Simulation summary

Formula & Symmetry & System & Theory & Result \\
\hline
IrVTa$_2$ & Fm-3m & (221) face & r²SCAN & specific surface energy 3.07 J m-2 \\
In$_2$Pd & Fm-3m & - & r²SCAN & bulk modulus B$_0$ 90 GPa \\